Computed values

With PBEsol, we obtain for the (010) surface of K2Ti2O5 (C2/m) (5.7 Å film) a CBM depth below vacuum of 1.8 eV.